DFT results

pristine TiN(100), reaction Mo(CO)6 → Mo(CO)5* + CO* at a full inhibitor layer of 1-octanethiol (bound by OctSH → C8H17S* + ½ H2; 5.6 per nm²), surface cell area 1.78 nm², p = 10 Pa by transition-state theory on r²SCAN+rVV10 (remark: not checked against measurements; from a constrained structure, not a true saddle; other bonds change too; the final products' energy is unknown; with estimated vibrations) => log10 of the net rate per site in s⁻¹, ignoring competing reactions (150 °C) -101.1, log10 of the net rate per site in s⁻¹, ignoring competing reactions (250 °C) -82.2, log10 of the net rate per site in s⁻¹, ignoring competing reactions (350 °C) -69.3
amorphous HfO<sub>2</sub> slab terminated by 6.7 F per nm², reaction Ru(tmm)(CO)3 → Ru(tmm)(CO)2* + CO (Ru(tmm)(CO)3 = tricarbonyl(trimethylenemethane)ruthenium) at a full inhibitor layer of aniline (bound by aniline → aniline*; 3.3 per nm²), less one molecule per cell,, surface cell area 1.19 nm², p = 10 Pa by transition-state theory on HSE06-D3(BJ)//r²SCAN+rVV10 (remark: not checked against measurements; one patch of a glass that a learned potential made; the slab has a lower form; with estimated vibrations) => log10 of the net rate per site in s⁻¹, ignoring competing reactions (150 °C) -15.7, log10 of the net rate per site in s⁻¹, ignoring competing reactions (250 °C) -12.9, log10 of the net rate per site in s⁻¹, ignoring competing reactions (350 °C) -10.9